Calculated properties

- Cu₂HgSiSTe₂Se in Cm, #8: LDA E_form -0.21 eV/atom
- ZrHgSe₂ in R3m, #160: PBEsol E_form -0.96 eV/atom
- SnPb₃S₈ in P422, #89: HSE06 (remark: doubtful: it includes the strain energy of another functional's geometry) E_form -0.28 eV/atom
- tantalum digermanide (TaGe₂) in I4/mmm, #139: HSE06 E_form -0.23 eV/atom
- ZnMgPtSb in F4̄3m, #216: r2SCAN E_form -0.18 eV/atom
- RhCu₂Zn₄ in I4/mmm, #139: PET-OMat-S (machine-learned potential) E_form -0.21 eV/atom
- dihafnium nitride (Hf₂N) in P3̄m1, #164: BEEF-vdW E_form -1.19 eV/atom
- Na₂TlPSe₄ in I4̄2m, #121: TPSS (remark: doubtful: it includes the strain energy of another functional's geometry) E_form -0.62 eV/atom
- LaCuHfS4 in Imma: GAM (remark: doubtful: it includes the strain energy of another functional's geometry) E_form -1.10 eV/atom
- Ga₃AlNSb₃ in Pmm2, #25: PBEsol E_form 0.10 eV/atom
- MgLaPdAg in R3m, #160: LDA E_form -0.50 eV/atom
- IrRhAl2 in Cmme: PET-OMAD-S (machine-learned potential) E_form -0.73 eV/atom
- Ga₂Al₂As₃Sb in Cmm2, #35: vdW-DF3-opt2 E_form -0.34 eV/atom
- CsInBiH in P3m1: r2SCAN E_form -0.36 eV/atom
- zirconium oxide (ZrO₂) in Pnma, #62: r²SCAN+D3(BJ)-ATM E_form -3.76 eV/atom; vs measured: ZrO2 (baddeleyite, P21/c): formation enthalpy -258.2 kcal/mol
- CdPbSb₂ in I4̄2d, #122: r2SCAN E_form -0.01 eV/atom
- Ga₅NSb₄ in Cm, #8: r²SCAN+SOC (remark: doubtful: it includes the strain energy of another functional's geometry) E_form -0.10 eV/atom
- Zr₂Zn₂GaGe in P6̄m2, #187: HSE06 E_form -0.51 eV/atom
- Al₂GeSi in Cm, #8: rSCAN (remark: doubtful: it includes the strain energy of another functional's geometry) E_form 0.22 eV/atom
- ScZnGa₅ in P4/mmm, #123: r²SCAN+SOC E_form -0.21 eV/atom
- LaNbO4 in Cmc21: r²SCAN+D3(BJ)-ATM (remark: doubtful: it includes the strain energy of another functional's geometry) E_form -3.41 eV/atom
- Cs₄SSe in R3̄m, #166: PET-OMAD-S+D3(BJ) (machine-learned potential) E_form -1.18 eV/atom
- BaCaMo₂O₈ in I4̄, #82: vdW-DF2 E_form -2.95 eV/atom
- Ti₆AgSb₂ in P6̄2m, #189: r2SCAN E_form -0.29 eV/atom